| compound | space group | case | theory | remark | result |
|---|---|---|---|---|---|
| SnZnRh | F-43m, No. 216 | - | TPSS | - | density of states N(E) averaged over approximately E_F ± 0.2 eV 0.499 states/eV per atom; mean Fermi speed 8.469 10⁵ m/s |
| Tl2At3 | I4_1/amd, No. 141 | - | HSE06 | doubtful: the k-mesh, or the interpolation on it, may be too coarse | density of states N(E) averaged over approximately E_F ± 0.2 eV 0.099 states/eV per atom |
| TiNbZr2Si4 | Pm, No. 6 | - | MS-B86bl | - | density of states N(E) averaged over approximately E_F ± 0.2 eV 0.427 states/eV per atom |
| ScLaSe2 | R3m, No. 160 | on the lattice of YScSe2 | WC | - | density of states N(E) averaged over approximately E_F ± 0.2 eV 0.390 states/eV per atom; mean Fermi speed 3.429 10⁵ m/s |